First-principles data

SnSiSb2 (space group R3m) by DFT (LDA) => formation energy 0.3 eV atom⁻¹